formula & space group & system & theory & remark & result \\
\hline
Mg$_5$Hg$_3$S$_7$Se & P3m1 & - & BEEF-vdW & - & conduction-band effective mass 0.17 mₑ \\
AlCrRh4Ga2 & P4/mmm & at 3 GPa & GGA-PBEsol & - & unit-cell parameter a 4.201 Å; c 5.948 Å; mass density 9.966 g/cm³; mean nearest-neighbour distance 2.568 Å; minimum first-shell distance around Al 2.563 Å; longest Al–neighbour distance in the first coordination sphere 2.563 Å \\
Ni-Pd compound Ni$_5$Pd & P4/mmm & ferromagnetically ordered & MS-B86bl & - & DOS near E$_F$ (about ±0.2 eV) 1.232 states/eV per atom; spin polarisation near the Fermi level -73.83 %; largest atomic spin magnetic moment 0.769 μB \\
potassium zirconium telluride (KZrTe$_2$) & R3m & - & GGA-PBEsol & - & E$_f$ -0.98 eV atom⁻¹ \\
hafnium sulfide (Hf$_2$S$_3$) & C2/m & - & r²SCAN & - & average volume per atom 19.8 Å³/atom \\
cubic double perovskite strontium aluminum tantalate & - & +0.5% biaxial strain parallel to (110) & HSE & - & calculated E$_g$ (direct) 4.748 eV; median of the energy distribution of optical transitions 10.58 eV \\
cadmium molybdenum fluoride (CdMoF$_6$) & R$\bar{3}$ & -0.8% biaxial strain parallel to (0001) & PBEsol0 & - & largest atomic spin magnetic moment 1.289 μB \\
UPdSb2 & P4/nmm & - & GGA-PBEsol & not the ground state & net spin moment 0.42 μ_B/atom \\